DFT results

PET-MAD-S 1.6 (machine-learned potential) gives LaLu$_{3}$N$_{2}$Se$_{2}$F$_{2}$ in Cm, #8 (-1% equibiaxial strain in (010)) a volume of 18.6 A^3/atom. GGA-PBEsol gives KZn2BO3Cl2 in R32 (+0.75% biaxial strain in the (0001) plane) a strain energy E$_{s}$ of 0.775 meV/atom and an avg. in-plane stress (+ = tension) of 0.819 GPa.